Simulation summary

| crystal | symmetry | case | functional | remark | result |
|---|---|---|---|---|---|
| quartz (silica) | P3221 | scandium substituting for silicon (Sc_Si), total spin moment of 2 μB in the +1 charge state and 1 μB in the 0 charge state, with a metastable structure in the +1 charge state | HSE06 + one-dimensional multiphonon theory | the same atoms are lower as another defect; the carrier changes its orbital on the way; from an extrapolated curve; such values missed their lab check badly, and real capture can be far faster | hole capture cross-section σp at 300 K via direct multiphonon emission, defect charge q = 0 before capture 4.8e-16 cm²; hole capture cross-section σp at 150 K via direct multiphonon emission, defect charge q = 0 before capture 3.7e-16 cm²; hole capture cross-section σp at 450 K via direct multiphonon emission, defect charge q = 0 before capture 6.8e-16 cm²; hole capture coefficient Cp at 300 K by direct multiphonon capture, initial charge state 0 2.7e-09 cm³/s; Ea(σp) near 300 K, q = 0 before capture 0.02 eV |
| gaseous HfCl2(NEtMe) | - | name: dichloro(ethylmethylamido)hafnium | B2GP-PLYP-D3(BJ)//ωB97X-D3(BJ) | not checked against measurements | first vertical ionization energy 6.88 eV; AIE (cation rearranges) 6.37 eV; vertical electron affinity 0.78 eV; adiabatic electron affinity 0.84 eV; VDE of the anion 1.02 eV |
| aqueous cleavage of the Si-Si bond of SiF-Si across the dimer of a nine-atom cage cut from Si(100) and capped with H (a cluster model of silicon) by water | - | direct reaction in pure water with 3 more waters included explicitly, no intermediate adduct | ωB97M-V/C-PCM//B3LYP-D4 | this method missed its lab check; the change with temperature is unreliable; a lower path may exist | common logarithm of the transition-state theory (TST) rate per bond per second in pure water at 80 °C -3.3; common logarithm of the transition-state theory (TST) rate per bond per second in pure water at 160 °C -1.9 |
| gaseous GaMe | - | name: methylgallium | B2GP-PLYP-D3(BJ)//ωB97X-D3(BJ) | - | first vertical ionization energy 7.88 eV |
| EtNH2 adsorbed on bare Ge(100), with buckled dimers (p(2×2)) | - | coverage 0.78 per nm², intact | r2SCAN+rVV10 | - | surface deformation energy 0.11 eV; adsorbate preparation energy 0.03 eV; interaction energy between the deformed adsorbate and the deformed surface -1.72 eV; E_ads,nl (nonlocal dispersion part of the adsorption energy) -0.25 eV |
| a-InGaZnO (In:Ga:Zn = 1:1:4) | - | Zn atom (bonded to 4 O; 2.89 Å from the defect) at interstitial H (charge -1; as H on metal; nearest metals Ga at 1.6 Å, Zn at 2.6 Å, Zn at 2.9 Å, Zn at 3.0 Å and Zn at 3.0 Å) | DFT (r2SCAN) | such values missed their lab check; a learned potential made the glass; usually not the lowest form at this charge | ⁶⁷Zn quadrupole coupling C_Q (eQV_zz/h) 14.6 MHz; asymmetry ηQ of the quadrupole coupling tensor 0.28 |
| titanium diboride (TiB2) | P6/mmm | vacancy-mediated ruthenium diffusion, on the Ti sublattice, in a pair with one Ti vacancy | PBEsol on r2SCAN geometries | not checked against measurements; activation energies built on it missed their lab check | migration barrier within the (001) plane 5.89 eV; upper-bound activation energy for migration in three dimensions 9.07 eV; maximum saddle-point energy of the dopant-moving jumps, with the lowest dopant–vacancy pair as zero 5.72 eV |
| H-terminated Ge(001)-(2×1) | - | reaction SiCl2(g) + H* → SiHCl2* (insertion in a surface bond) at a surface Sn atom next to Ge, lateral cell area of 2.56 nm² | RPBE//r2SCAN+rVV10 | not checked against measurements | energy of adsorption before reaction, with negative values for bound states 0.02 eV; E(product) − E(separated reactants) -1.35 eV |
| gas-phase reaction Pt(MeCp)(CH3)3 → Pt(CH3)2 + cyclo[C(CH3)CHCH(CH3)CHCH] | - | - | ωB97M(2)//PBE0-D3(BJ) | not checked against measurements | ΔrH(298 K) 174.8 kJ mol⁻¹ |
| N in place of one Si atom 0.6 Å below the Si-terminated hexagonal MoSi2(10-11) surface | - | N relaxes off the site | RPBE on rescaled rev-vdW-DF2 geometries | the same calculation in rev-vdW-DF2 missed its lab check on pure metals; metastable, as a structure with a displaced host atom lies over 1 eV lower | substitutional impurity formation energy (μ_N set by gaseous NH3 minus 3/2 H2, μ_Si by bulk solid Si) 2.09 eV; seg. energy (ref. like site at depth 4.5 Å, negative favors this site) -1.96 eV |
| bare Ru(0001) versus methylated amorphous SiO2 (a model of SiOCH), with 2.8 Si-CH3 and 1.4 OH per nm² | - | initial uptake of RuO4 after the inhibitor acetic acid (100 Pa; a full layer wherever it stays), precursor at 10 Pa | transition-state theory on optB88-vdW//r2SCAN+rVV10 (no better than guessing on published processes) | r2SCAN+rVV10 missed its lab check on sticking probabilities; first steps on ideal surfaces, not a film's selectivity; one patch of a glass that a learned potential made; the limits are for a further step that takes 1 s or no time; the slab may have a lower form; this approach missed its lab check on selectivity; uptake on Ru(0001) is rough; uptake on SiOCH may be too low | lower limit of log_10[R_uptake(Ru(0001))/R_uptake(SiOCH)] at 150 °C 3.6; lower limit of log_10[R_uptake(Ru(0001))/R_uptake(SiOCH)] at 250 °C 2.1; lower limit of log_10[R_uptake(Ru(0001))/R_uptake(SiOCH)] at 350 °C -1.0; upper bound of log_10(r_Ru(0001)/r_SiOCH), r = uptake rate, at 150 °C 11.1; upper bound of log_10(r_Ru(0001)/r_SiOCH), r = uptake rate, at 250 °C 3.6; upper bound of log_10(r_Ru(0001)/r_SiOCH), r = uptake rate, at 350 °C 5.0 |
| fluorinated bixbyite In2O3(111) with 3.4 F/nm² | - | ligand transfer F* + Si(CH3)4 → CH3* + SiF(CH3)3, which hands CH3 to a top In atom (originally bonded to 3 O and 3 F), A = 1.78 nm² per surface cell | rev-vdW-DF2//r2SCAN+rVV10 | not checked against measurements | energy of adsorption before the reaction step (negative if bound) -0.29 eV; ΔE (separated reactants → separated products) 0.30 eV; E(adsorbed products) − E(separated reactants) -0.21 eV; energy change on desorption of the gaseous product 0.51 eV |
| copper (Cu) | Fm-3m | isolated 1.43 nm thick (100) slab, 8 monolayers | DFT (r2SCAN) | - | relaxed d_1,2 (top layer = 1) 1.741 Å; relaxed d_2,3 (top layer = 1) 1.805 Å; relaxed d_3,4 (top layer = 1) 1.807 Å |
| the reaction Ta(NH)Br2* → TaBr2* + NH* on N-terminated ε-TaN(10-11) | - | - | harmonic transition-state theory on rev-vdW-DF2 | this method missed its lab check on barriers; the saddle has no imaginary mode on a rigid slab | log10 of the forward rate constant in s⁻¹ at 200 °C 1.5; log10 of the forward rate constant in s⁻¹ at 300 °C 3.4; log10 of the forward rate constant in s⁻¹ at 400 °C 4.7; log10 kb (s⁻¹ per site, unit coverages) at 300 °C 7.9 |
| the reaction Al(N(CH3)2)F2* → AlF2* + N(CH3)2* on Al/Rh-terminated RhAl(110) | - | - | r2SCAN+rVV10//rev-vdW-DF2 | this method puts whole depositions too far uphill | ΔrE for separately adsorbed species 0.42 eV |
| gas-phase dissociative electron attachment e⁻ + AlH2(nPr) → AlH(nPr) + H⁻ | - | - | CCSD(T)//ωB97X-D3(BJ) | not checked against measurements | 0 K thermochemical limit for the reaction 2.88 eV |